{"compound": "Si39C41", "space_group": "Pm", "method": "DFT-HSE06", "calculated bandgap [eV]": 3.05}
{"compound": "(11-20)-oriented S3ScY surface", "space_group": "#161", "method": "DFT-r2SCAN", "surface energy σ [J m⁻²]": 0.77}